With r2SCAN+D3(BJ), we obtain for Bi incorporated on the Ta sublattice (Bi_Ta) (site 3 of 3) in Ta3Nb2V2N7 (P3m1, #156) (16.7% Bi substitution) (remark: doubtful) a cell spin magnetic moment of 0.188 μ_B and a largest atomic spin magnetic moment of 0.034 μ_B.
With vdW-DF-cx, we obtain for Fe substituting for Ga in wurtzite GaP (P63mc) (1 in 18) (remark: doubtful: the moment doesn't fit the electron count, so bands are partly filled on this k-mesh) a cell spin magnetic moment of 4.257 μ_B and a largest atomic spin magnetic moment of 3.221 μ_B.
Calculations on P incorporated on the Se sublattice (PSe) in ordered WSe0.5Te1.5 (P-3m1, #164) (site fraction 1/8) with SOGGA (remark: doubtful: the moment doesn't fit the electron count, so bands are partly filled on this k-mesh) yield a cell spin magnetic moment of 0.556 μ_B and a largest atomic spin magnetic moment of 0.075 μ_B.
With r2SCAN meta-GGA, we obtain for Au incorporated on the Pt sublattice (AuPt) (site 2 of 5) in Ti5Pt5Ge3Si2 (R3m, #160) (6.67% Au substitution) (remark: doubtful) a cell spin magnetic moment of 1 μ_B and a largest atomic spin magnetic moment of 0.432 μ_B.
With GGA-PBEsol, we obtain for the neutral Co vacancy (VCo) (14-fold site) in Ti4Co3Pd (R-3m, #166) (calculated in a cell of 32 atoms) (remark: doubtful) a cell spin magnetic moment of 0.000 μ_B.
With PBEsol0, we obtain for Hf incorporated on the In sublattice (HfIn) (site 2 of 3) in ZnIn3AsSe4 (P1, #1) (site fraction 1/12) (remark: doubtful) a cell spin magnetic moment of 0.500 μ_B and a largest atomic spin magnetic moment of 0.259 μ_B.
Calculations on Zn substituting for Au in Cs3Au2I (P4/mmm) (25% Zn) with DFT-LDA (remark: doubtful) yield a cell spin magnetic moment of 0.088 μ_B and a largest atomic spin magnetic moment of 0.021 μ_B.
Calculations on Sb incorporated on the Se sublattice (SbSe) in SrSeO3 (Pnma, #62) (25% Sb substitution) with r2SCAN meta-GGA (remark: doubtful) yield a cell spin magnetic moment of 0.200 μ_B and a largest atomic spin magnetic moment of 0.039 μ_B.